Simulation summary

ScZrPd<sub>4</sub>Ga<sub>2</sub> (P-6m2), neutral Zr<sub>i</sub> center, 32-atom simulation cell, with respect to the elemental phases / HSE (remark: doubtful: it includes the strain energy of another functional's geometry) / formation energy: 0.49 eV
Na2TiF6 (P-31m), neutral Ti-on-Na antisite, 27-atom cell, from the pure elements / SevenNet-l3i5 (machine-learned potential) / formation energy: 1.37 eV
Ti<sub>2</sub>VC<sub>2</sub> (C2/m), neutral vanadium antisite on the titanium site (4-fold site), 30-atom simulation cell, with respect to the elemental phases / HSE (remark: doubtful: it includes the strain energy of another functional's geometry) / formation energy: 0.48 eV
TiMo<sub>3</sub>S<sub>4</sub>Se<sub>4</sub> (P3m1), neutral V<sub>Se</sub> center (site 1 of 4), 36-atom simulation cell, with respect to the elemental phases / rVV10 / formation energy: 2.71 eV
T2-Ta<sub>5</sub>B<sub>2</sub>Si, neutral V<sub>Ta</sub> center (9-fold site), 32-atom simulation cell, with respect to the elemental phases / r²SCAN+SOC (remark: doubtful: it includes the strain energy of another functional's geometry) / formation energy: 4.78 eV
La<sub>2</sub>Rh<sub>3</sub>Zn (R-3m), neutral Zn<sub>Rh</sub> center, 24-atom simulation cell, with respect to the elemental phases / optPBE-vdW / formation energy: 0.71 eV
Ag<sub>3</sub>PtF<sub>7</sub> (Cm), neutral Pt<sub>Ag</sub> center (8-fold site), 33-atom simulation cell, with respect to the elemental phases / r²SCAN (remark: doubtful: it includes the strain energy of another functional's geometry) / formation energy: 2.77 eV
Bi<sub>3</sub>SbS<sub>3</sub>Te<sub>3</sub> (Cm), neutral Cu<sub>i</sub> center, 30-atom simulation cell, with respect to the elemental phases / HSE06+D3(BJ) (remark: doubtful: it includes the strain energy of another functional's geometry) / formation energy: 0.81 eV
Ca<sub>2</sub>Rh<sub>4</sub>Sn<sub>3</sub>Sb (P-4m2), neutral V<sub>Sn</sub> center (4-fold site), 30-atom simulation cell, with respect to the elemental phases / r²SCAN / formation energy: 1.57 eV
SbP<sub>5</sub> (Cm), neutral V<sub>P</sub> center (site 4 of 5), antimony-rich, 60 atoms/cell / SevenNet-0 (machine-learned potential) (remark: doubtful: it includes the strain energy of another functional's geometry) / formation energy: 0.87 eV
Sn3Ge2Si2 (P1), neutral Sn vacancy (next to 1 Ge and 3 Sn), 28-atom cell, from the pure elements / optPBE-vdW (remark: doubtful: it includes the strain energy of another functional's geometry) / formation energy: 0.35 eV
LiZrNiIn (F-43m), neutral Ni vacancy, 32-atom cell, from the pure elements / r²SCAN / formation energy: 2.58 eV
MgRhPdGa (F-43m), neutral V<sub>Rh</sub> center, 32-atom simulation cell, with respect to the elemental phases / mBEEF (remark: doubtful: it includes the strain energy of another functional's geometry) / formation energy: 1.22 eV
In<sub>5</sub>GaP<sub>3</sub>As<sub>3</sub> (Pm), neutral V<sub>In</sub> center (site 2 of 5), 24-atom simulation cell, with respect to the elemental phases / r²SCAN+rVV10 (remark: doubtful) / formation energy: 3.70 eV
InCr<sub>3</sub>VTe<sub>8</sub> (R3m), neutral Cr<sub>Te</sub> center (next to 2 Cr and 1 V), 26-atom simulation cell, with respect to the elemental phases / MACE-MPA-0 (machine-learned potential) / formation energy: 3.30 eV
Sr<sub>3</sub>LaPt<sub>8</sub> (Cm), neutral V<sub>Sr</sub> center (next to 3 La, 12 Pt and 1 Sr), 36-atom simulation cell, with respect to the elemental phases / PET-MAD-S 1.6 (machine-learned potential) / formation energy: 1.67 eV